First-principles data

With DFT (r2SCAN), we obtain for a (023) slab of orthorhombic Nb<sub>4</sub>BeC<sub>2</sub> in No. 63 a surface formation energy of 2.69 J/m².
With DFT (r2SCAN), we obtain for a (211) slab of cubic La<sub>3</sub>Au<sub>3</sub>Bi<sub>4</sub> in No. 220 (remark: may be polar) a surface formation energy of 0.85 J/m².
With DFT (r2SCAN), we obtain for a (11-3) slab of monoclinic Mn<sub>4</sub>Al<sub>5</sub> in No. 12 a surface formation energy of 1.42 J/m².
Calculations on the (11-22) surface of CaPt2B in P6222 with DFT (r2SCAN) yield a surface formation energy of 1.41 J/m².
With r2SCAN+rVV10, we obtain for a (100) slab of orthorhombic SiSe<sub>2</sub> a surface formation energy of 0.14 J/m².
Calculations on the (010) surface of ScTi4N5 in Immm with DFT (r2SCAN) yield a surface formation energy of 1.45 J/m².
Calculations on a (320) slab of cubic AgPF<sub>6</sub> in No. 225 with r2SCAN+rVV10 (remark: perhaps lowered by a distortion) yield a surface formation energy of 0.20 J/m².
Calculations on the (021) surface of Si2BP in Cc with r2SCAN+rVV10 (remark: may be polar) yield a surface formation energy of 1.78 J/m².
With r2SCAN+rVV10, we obtain for a (211) slab of cubic LaMgNi<sub>4</sub> in No. 216 (no spin) a surface formation energy of 1.80 J/m².
With DFT (r2SCAN), we obtain for a (001) slab of orthorhombic Hf<sub>6</sub>TcFe<sub>5</sub> in No. 71 (no spin) a surface formation energy of 2.72 J/m².
With DFT (r2SCAN), we obtain for a (10-11) slab of trigonal Mn<sub>2</sub>Fe<sub>7</sub> in No. 164 a surface formation energy of 2.23 J/m².
Calculations on a (11-23) slab of rhombohedral Mg<sub>2</sub>Cr<sub>3</sub>TiS<sub>8</sub> in No. 166 with DFT (r2SCAN) yield a surface formation energy of 0.85 J/m².